[r²SCAN] a-InGaZnO4 at a low density of 5.53 g/cm³, O atom (bonded to 2 In, 1 Ga and 1 Zn; 3.20 Å from the defect) at an O vacancy (charge 0; the missing O was bonded to 1 In, 1 Ga and 1 Zn; nearest metals Ga at 1.5 Å, Zn at 1.7 Å, In at 2.1 Å, Ga at 2.8 Å and Ga at 3.3 Å) (remark: not checked against measurements; a learned potential made the glass; with the core hole its sign may differ): initial-state O 1s binding-energy shift (relative to its element's mean in the defect-free film) = 0.23 eV, initial-state O 1s binding-energy shift (relative to the same atom without the defect) = -0.04 eV